Computed values

Q: What does GGA-PBEsol give for Pt<sub>5</sub>YTe (P4/mmm)?
A: The density of states within about 0.2 eV of the Fermi energy is 0.452 states/eV per atom, the G<sub>VRH</sub> is 44.60 GPa, the Young's modulus (Voigt–Reuss–Hill average) is 123.2 GPa, the c<sub>11</sub> is 220.4 GPa, the c<sub>12</sub> is 163.8 GPa and the c<sub>13</sub> is 145.2 GPa.

Task: estimate the TPSS result for W<sub>5</sub>AlTa<sub>4</sub> (P4/mmm).
Answer: density of states within about 0.2 eV of the Fermi energy 0.707 states/eV per atom

Task: estimate the GGA-PBEsol result for BaSrNi2O6 (Fm-3m) (remark: doubtful).
Answer: enthalpy of formation -1.56 eV/atom

Q: What does GGA-PBEsol give for Hg2Zn4TeSSe4 (C2)?
A: The enthalpy of formation is -0.48 eV/atom.

Q: What does HSE06+D3(BJ) give for Hg<sub>2</sub>SeS (P1) (remark: doubtful: it includes the strain energy of another functional's geometry)?
A: The formation energy referenced to the P3221 phases of HgSe and HgS is 6.392 meV atom⁻¹.

Q: What does HISS give for Al<sub>2</sub>B (P-3m1) (remark: without LO-TO splitting)?
A: The highest optical phonon frequency at Γ is 1109 1/cm.

Task: estimate the LDA result for PtZrS<sub>3</sub>Te (P3m1).
Answer: density of states within about 0.2 eV of the Fermi energy 0.190 states/eV per atom

Task: estimate the r²SCAN result for InLi<sub>2</sub>Br<sub>3</sub> (P-4m2) (under 4 GPa) (remark: without LO-TO splitting).
Answer: highest optical phonon frequency at Γ 455 1/cm

Q: What does CAM-B3LYP+SOC give for TiGeP2O (Cc) (remark: without LO-TO splitting)?
A: The highest optical phonon frequency at Γ is 796 1/cm.

Q: What does HSE06 give for InCdGaF6 (P312) (+3.6% biaxial strain in the (0001) plane)?
A: The theoretical minimum direct band gap is 3.730 eV.

Q: What does GGA-PBEsol give for Zn<sub>2</sub>PtBaSi (I4mm)?
A: The density of states within about 0.2 eV of the Fermi energy is 0.428 states/eV per atom, the G<sub>VRH</sub> is 30.68 GPa, the Young's modulus (Voigt–Reuss–Hill average) is 81.58 GPa, the c<sub>11</sub> is 123.7 GPa, the c<sub>12</sub> is 35.67 GPa and the c<sub>13</sub> is 70.94 GPa.

Task: estimate the WC result for Zn<sub>2</sub>Ni<sub>3</sub>Fe<sub>3</sub>C<sub>2</sub> (Fmmm) (remark: doubtful: it includes the strain energy of another functional's geometry).
Answer: formation energy referenced to the Pm-3m phases of Fe<sub>3</sub>ZnC and Ni<sub>3</sub>ZnC 6.813 meV atom⁻¹

Q: What does HISS give for Hf2VRh9 (P-3m1)?
A: The theoretical bandgap energy is 0.00 eV.

Q: What does r²SCAN+D3(BJ) give for PtN<sub>2</sub>O<sub>2</sub> (R-3m) (remark: doubtful)?
A: The harmonic mean of the directional hole effective masses is 3.856 m0.

Task: estimate the HSE06 result for InSc<sub>2</sub>N<sub>3</sub> (Immm).
Answer: theoretical minimum direct band gap 2.892 eV

Task: estimate the HSE06 result for sodium tetraiodoaluminate (NaAlI<sub>4</sub>) (I-4).
Answer: theoretical bandgap energy 4.83 eV

Task: estimate the PBEsol+DMFT result for Mo<sub>5</sub>Ta<sub>2</sub>Nb (I4/mmm).
Answer: theoretical bandgap energy 0.00 eV

Task: estimate the r²SCAN result for Zn<sub>2</sub>CuPd (Fm-3m) (at the lattice parameters of PdCuAl<sub>2</sub>).
Answer: density of states within about 0.2 eV of the Fermi energy 0.296 states/eV per atom, Fermi velocity averaged over the Fermi surface 11.74 10⁵ m/s, ħω_p (directional average) 9.075 eV and product of resistivity and electron mean free path, averaged over directions 7.210 10⁻¹⁶ Ω m²

Task: estimate the HSE06 result for TaScP<sub>2</sub> (I4<sub>1</sub>/amd).
Answer: theoretical bandgap energy 0.00 eV

Task: estimate the r²SCAN+D3(BJ)-ATM result for Cd2Zn3S3Se2 (Imm2) (+1% biaxial strain in the (010) plane).
Answer: average volume per atom 23.0 Å^3/atom

Q: What does GGA-PBEsol give for Ir<sub>3</sub>V (Pm-3m) (remark: without LO-TO splitting)?
A: The highest optical phonon frequency at Γ is 185 1/cm.

Q: What does GGA-PBEsol give for NiMo (P2<sub>1</sub>/m)?
A: The enthalpy of formation is -0.05 eV/atom.

Q: What does r²SCAN+rVV10 give for Sn<sub>7</sub>Pd<sub>5</sub> (I4mm)?
A: The density of states within about 0.4 eV of the Fermi energy is 0.349 states/eV per atom.

Q: What does SOGGA give for PdPt3S4 (C2/m)?
A: The enthalpy of formation is -0.16 eV/atom.